First-principles data

[PBE0-D3(BJ)/SMD//B3LYP-D4 with 12 explicit outer waters] [Ni(H2O)6]²⁺(aq) + N2H4(aq) ⇌ [Ni(N2H4)(H2O)5]²⁺(aq) + H2O, ligand, in any protonation state: hydrazine (remark: the same calculation in ωB97M-V/SMD missed its lab check; the method's mean absolute error on like measurements is 2.2 log units): common logarithm of the equilibrium binding constant at 25 °C = 4.7
[rev-vdW-DF2] the reaction Ru(CH2CHCHCH2)(PhEt)* + O* → Ru(CH2CHCHCH)(PhEt)* + OH* on Ru(0001), PhEt: ethylbenzene: transition-state C–H bond length for the bond being broken = 1.36 Å, r(H···O) of the newly forming bond in the transition structure = 1.35 Å, rigid-slab imaginary frequency at the first-order saddle point, given as a positive number = 1405 cm^-1, net Bader charge of the adsorbate at the transition state = -1.31 e, ZPE correction to Ea,fwd = -0.25 eV